DFT results

crystal; space group; system; functional; formation enthalpy [eV per atom]; experiment
CaPt2Al; P63/mmc; -; r2SCAN; -1.00; -
Ca(N3)2; P-1; -; r2SCAN; -0.14; Ca(N3)2 (Fddd): formation enthalpy 0.0217 eV/atom (298 K)
Na5U3O12; R-3; without spin polarization; r2SCAN; -2.73; -
Y2SnS4; Fd-3m; -; r2SCAN; -1.79; -
Li4TiS4; I222; without spin polarization; r2SCAN+rVV10; -1.49; -
BaCrReO6; P312; -; r2SCAN+U; -2.40; -
NaAg2PS4; I222; -; r2SCAN+rVV10; -0.51; -
SrBiF5; P63/mmc; -; PBE; -2.99; -
SmMg3N3; R3m; -; r2SCAN; -0.98; -
K2FeH5; Cm; -; r2SCAN; -0.14; -
cubic perovskite AgNiF3; Pm-3m; -; r2SCAN; -1.81; -
K4PtSe5; Pmma; without spin polarization; r2SCAN+rVV10; -0.98; -
Li3SbS4; P-43m; -; r2SCAN; -0.90; -
La2Co3Zn14; R-3m; -; r2SCAN; -0.23; -
YPt3B; I4mm; -; r2SCAN; -0.97; -
IrTeBr; P3m1; -; r2SCAN+D4; -0.31; -
KNiCrF6; P-31c; -; r2SCAN+U+rVV10; -2.82; -
Sr2CuTaO6; I4/m; -; r2SCAN; -2.64; -
TlLu2AgSe4; R-3m; -; r2SCAN+rVV10; -1.45; -
Hf2Rh3Sn3; P63/mcm; -; r2SCAN; -0.59; -
La3Y4Th4; I4/mmm; -; PBEsol; 0.03; -
Ca5LaC2; P4/nmm; -; r2SCAN; -0.13; -
LaScS3; Pnma; -; PBE; -2.10; -
LiOH·H2O; Pmn21; -; optB86b-vdW; -1.31; LiOH(H2O) (C2/m): formation enthalpy -188.77 kcal/mol (single crystal, 298 K)
Mn2FeGe; Cmcm; -; r2SCAN; -0.10; -
poly(dicarbon monofluoride); P-3m1; -; r2SCAN+rVV10; -0.63; -
TbCoBeSi; Cmcm; -; PBE; -0.47; -
LiCuPt2O6; Cm; -; r2SCAN; -0.81; -
SrRu2Si2; I4/mmm; -; r2SCAN; -0.74; -
Sr3Ca2Fe3O12; R3; -; r2SCAN+U; -2.27; -
GeI2Br; C2/m; -; r2SCAN+D4; -0.42; -
Ta3Mn3C; P-31m; -; r2SCAN; -0.09; -